* CoNi2Si6 (C2/m), As substituting for Si (4-fold site), 1 in 24: DFT-PBEsol (remark: doubtful: the k-mesh, or the interpolation on it, may be too coarse) D(E) averaged from about 0.4 eV below to about 0.4 eV above EF 0.219 states/eV per atom
* TiPd2Zn3 (P4mm), neutral zinc antisite on the palladium site (next to 4 Pd, 4 Ti and 6 Zn), 24-atom simulation cell: hybrid DFT (HSE06) D(E) averaged from about 0.4 eV below to about 0.4 eV above EF 0.346 states/eV per atom, spin polarization ratio near the Fermi energy 7.97 %, net spin magnetisation per cell 3.425 μ_B, largest on-site spin moment 0.722 μ_B
* MnNi7 (Fm-3m), titanium substituting for manganese, 1-in-4 replacement: DFT-PBEsol D(E) averaged from about 0.4 eV below to about 0.4 eV above EF 1.247 states/eV per atom, spin polarization ratio near the Fermi energy -39.75 %, largest on-site spin moment 3.190 μ_B
* Nb2Ru3Ni3Al4 (P1): BEEF-vdW D(E) averaged from about 0.4 eV below to about 0.4 eV above EF 0.563 states/eV per atom
* BiP (P2/m): rMS-RPBEl D(E) averaged from about 0.4 eV below to about 0.4 eV above EF 0.165 states/eV per atom
* V5W11 (P4/mmm), neutral tungsten vacancy (site 4 of 4), 32-atom simulation cell: DFT (r2SCAN) D(E) averaged from about 0.4 eV below to about 0.4 eV above EF 0.631 states/eV per atom
* Sc2IrNi3 (R-3m), neutral iridium vacancy, 24-atom simulation cell: r²SCAN+rVV10 D(E) averaged from about 0.4 eV below to about 0.4 eV above EF 0.839 states/eV per atom
* Ca2Ir2GaSi (P4mm), neutral interstitial hydrogen, 24-atom simulation cell: DFT (LDA) D(E) averaged from about 0.4 eV below to about 0.4 eV above EF 0.363 states/eV per atom
* ZrAuGa2 (P4/mmm), cadmium substituting for gallium, 1-in-16 replacement: r²SCAN+SOC D(E) averaged from about 0.4 eV below to about 0.4 eV above EF 0.372 states/eV per atom
* ScRh2CoB (P4/mmm), manganese substituting for rhodium, 1-in-12 replacement: DFT (LDA) D(E) averaged from about 0.4 eV below to about 0.4 eV above EF 0.703 states/eV per atom, spin polarization ratio near the Fermi energy -35.21 %, net spin magnetisation per cell 7.285 μ_B, largest on-site spin moment 2.481 μ_B
* ZrTaMo2S8 (P-6m2), neutral molybdenum vacancy, 36-atom simulation cell: rev-vdW-DF2 D(E) averaged from about 0.4 eV below to about 0.4 eV above EF 0.361 states/eV per atom
* Fe5Ge3 (Im-3m): TM D(E) averaged from about 0.4 eV below to about 0.4 eV above EF 0.609 states/eV per atom, spin polarization ratio near the Fermi energy 52.37 %, largest on-site spin moment 2.578 μ_B [measured: Fe5Ge3 (B8_2, P63/mmc): ordered moment 1.3 μB (for Fe, 0 K, 2a site)]
* Ag4Sn3Se8 (R-3m), neutral tin vacancy, 30-atom simulation cell: DFT (r2SCAN) D(E) averaged from about 0.4 eV below to about 0.4 eV above EF 0.334 states/eV per atom
* VNi6In (P4/mmm), neutral indium vacancy, 32-atom simulation cell: r²SCAN+rVV10 D(E) averaged from about 0.4 eV below to about 0.4 eV above EF 0.860 states/eV per atom
* BaAl2Ge2 (I4/mmm): DFT (r2SCAN) D(E) averaged from about 0.4 eV below to about 0.4 eV above EF 0.204 states/eV per atom
* NaCl-type NpTe, tantalum substituting for neptunium, 1-in-16 replacement: DFT (r2SCAN) D(E) averaged from about 0.4 eV below to about 0.4 eV above EF 0.750 states/eV per atom, spin polarization ratio near the Fermi energy 37.83 %, net spin magnetisation per cell 62.76 μ_B, largest on-site spin moment 4.112 μ_B
* W6Si3C2N (P2): DFT-PBEsol D(E) averaged from about 0.4 eV below to about 0.4 eV above EF 0.467 states/eV per atom, Hill shear modulus 97.59 GPa, E_VRH 261.3 GPa, maximum zone-centre vibrational frequency of the computational cell 673.1 1/cm, mixing energy relative to W2SiN and W2SiC in the Pmm2 structure -11.36 meV atom⁻¹, Hill-averaged Poisson ratio 0.339
* Ag8Ga (I4/mmm), neutral silver vacancy (next to 10 Ag and 2 Ga), 27-atom simulation cell: r²SCAN-L D(E) averaged from about 0.4 eV below to about 0.4 eV above EF 0.294 states/eV per atom
* Sr3OsO6 (P-1): DFT (r2SCAN) D(E) averaged from about 0.4 eV below to about 0.4 eV above EF 0.286 states/eV per atom, spin polarization ratio near the Fermi energy 98.42 %, largest on-site spin moment 1.061 μ_B
* Sc3RuCoGa4 (P3), neutral scandium vacancy, 27-atom simulation cell: HSE12s D(E) averaged from about 0.4 eV below to about 0.4 eV above EF 0.427 states/eV per atom
* BaAgGa3 (I4mm): DFT-PBEsol D(E) averaged from about 0.4 eV below to about 0.4 eV above EF 0.439 states/eV per atom
* Cu3AsSSe3 (Cm): DFT (LDA) D(E) averaged from about 0.4 eV below to about 0.4 eV above EF 0.365 states/eV per atom
* Zr6FeBi2 (P31m), Sn substituting for Bi, 1 in 6: hybrid DFT (HSE06) (remark: doubtful: the cells may differ in a second way, such as a distortion that only some of them made, so their differences needn't come from the stated change) D(E) averaged from about 0.4 eV below to about 0.4 eV above EF 0.575 states/eV per atom
* Ta3V7Ge6 (P-62m), carbon substituting for germanium (next to 2 Ge, 2 Ta and 7 V), 1-in-12 replacement: DFT-PBEsol D(E) averaged from about 0.4 eV below to about 0.4 eV above EF 0.703 states/eV per atom
* MoSi7C8 (I-4m2), Bi substituting for Si (site 2 of 2), 1 in 14: HISS D(E) averaged from about 0.4 eV below to about 0.4 eV above EF 0.113 states/eV per atom, spin polarization ratio near the Fermi energy 26.84 %, net spin magnetisation per cell 4.338 μ_B, largest on-site spin moment 1.254 μ_B
* Hf2Ta3VC6 (P3m1), titanium substituting for hafnium (site 2 of 2), 1-in-8 replacement: DFT (r2SCAN) D(E) averaged from about 0.4 eV below to about 0.4 eV above EF 0.277 states/eV per atom
* ZrAuCu4 (F-43m), neutral zirconium vacancy, 24-atom simulation cell: DFT-PBEsol D(E) averaged from about 0.4 eV below to about 0.4 eV above EF 0.470 states/eV per atom
* La5InTe4 (I4/m): optB88-vdW D(E) averaged from about 0.4 eV below to about 0.4 eV above EF 0.484 states/eV per atom
* Mo2Ga2C (P63/mmc), palladium substituting for molybdenum, 1-in-16 replacement: HISS D(E) averaged from about 0.4 eV below to about 0.4 eV above EF 0.248 states/eV per atom
* Pt4SSe5Te2 (P1), neutral Se-on-Pt antisite (site 4 of 4), 24-atom cell: rVV10 D(E) averaged from about 0.4 eV below to about 0.4 eV above EF 0.327 states/eV per atom
* ordered Sr0.5Ca0.5AuSn (P-3m1), barium substituting for strontium, 1-in-6 replacement: hybrid DFT (HSE06) (remark: doubtful) D(E) averaged from about 0.4 eV below to about 0.4 eV above EF 0.304 states/eV per atom
* TiIrGe (P-6m2), neutral C interstitial, 36-atom cell: hybrid DFT (HSE06) D(E) averaged from about 0.4 eV below to about 0.4 eV above EF 0.430 states/eV per atom